DFT results

Task: estimate the r2SCAN molecular dynamics result for the recoil ejection of F from the surface of initially bare Al(110), then modified (added F: 26.7 per nm²) (kick along the outward normal to the F atom, which has 2 F-Al bonds to the surface and is outermost, 0.90 nm² cell at 0 K, one trajectory after a recoil of 9.202 eV).
Answer: force pulling the F atom back toward the surface at 5.72 fs 4.13 eV/Å, force pulling the F atom back toward the surface at 12.21 fs 3.94 eV/Å, force pulling the F atom back toward the surface at 18.61 fs 2.97 eV/Å, force pulling the F atom back toward the surface at 27.78 fs 1.80 eV/Å, force pulling the F atom back toward the surface at 38.74 fs 1.03 eV/Å and force pulling the F atom back toward the surface at 49.13 fs 0.55 eV/Å

Q: What does r2SCAN molecular dynamics give for the recoil ejection of F from the surface of bare p(2×2) buckled-dimer (100) surface of germanium modified by adding 3.1 HF per square nanometer (PKA: outermost F with 1 F–Ge bond to the surface, E$_{PKA}$ = 5.242 eV, direction: outward normal, cell: 1.28 nm², temperature: 0 K, one trajectory)?
A: The force pulling the F atom back toward the surface at 7.74 fs is 3.20 eV/Å, the force pulling the F atom back toward the surface at 16.64 fs is 2.38 eV/Å, the force pulling the F atom back toward the surface at 27.14 fs is 1.37 eV/Å, the force pulling the F atom back toward the surface at 40.64 fs is 0.73 eV/Å and the force pulling the F atom back toward the surface at 57.14 fs is 0.39 eV/Å.

Task: estimate the r2SCAN molecular dynamics result for the recoil ejection of F from the surface of fluorinated α-Al$_{2}$O$_{3}$(0001) with 15.3 bridging F per nm² (one trajectory, outermost F atom with 2 F-Al bonds to the surface given 13.18 eV at 50° from the outward surface normal, random unshadowed azimuth, cell area 1.37 nm², T = 0 K).
Answer: force pulling the F atom back toward the surface at 67.16 fs 0.27 eV/Å